First-principles data

Q: What does r2SCAN meta-GGA give for TiTa2W [P4/mmm]?
A: The N(E_F) including spin-orbit coupling is 0.99 per eV per atom and the E_coh with spin-orbit coupling is 6.83 eV atom⁻¹.

Task: estimate the r2SCAN meta-GGA result for the La-Rh-Sn compound LaRhSn₂ [Cmcm, orthorhombic].
Answer: PDOS(E_F) of lanthanum 5d orbitals per eV per atom of La 0.40, PDOS(E_F) of lanthanum 4f orbitals per eV per atom of La 0.069, PDOS(E_F) of rhodium 4d orbitals per eV per atom of Rh 0.34, PDOS(E_F) of tin 5s orbitals per eV per atom of Sn 0.045 and PDOS(E_F) of tin 5p orbitals per eV per atom of Sn 0.21

Task: estimate the r2SCAN meta-GGA result for BaAu2GaAl [I-4m2].
Answer: calculated band gap in the presence of spin-orbit coupling 0.00 eV

Q: What does r2SCAN+U give for Fr₂TlMo₃F₁₂ (francium thallium molybdenum fluoride) [R3̄m, rhombohedral]?
A: The asymptotic Curie temperature is -16 K.

Task: estimate the r2SCAN meta-GGA result for BiIn₂RuO₈ (bismuth indium ruthenium oxide) [Cmmm, orthorhombic].
Answer: C44 43.7 GPa, C55 91.7 GPa and C66 25.8 GPa

Q: What does r2SCAN meta-GGA give for Sc₈CuC₄ (scandium copper carbide) [I4/m, tetragonal]?
A: The modulus of rigidity (G) is 43.2 GPa, the tensile modulus is 112 GPa, the Poisson ratio (ν) is 0.29, the density is 3.58 g/cc, the bulk modulus is 88.6 GPa and the universal elastic anisotropy (A_U) is 0.92.

Q: What does r2SCAN shifted to the HSE06 gap give for Ba₂RuO₂Se₂ [C2/m, monoclinic]?
A: The calculated onset–gap separation (E_onset − E_gap) is 0.29 eV, the E_onset (direct absorption, α = 10/μm) is 2.48 eV, the linear absorption coefficient (direct transitions, 589 nm) is 6.1 per μm and the ideal solar conversion efficiency of a 0.5 micron thick PV cell without phonon-assisted absorption is 18.4 %.

Q: What does r2SCAN+U give for Sr₂Pb₂SmCu₃O₈ [P4/mmm, tetragonal]?
A: The μ_net without 4f moments is 0.00 μB per formula unit.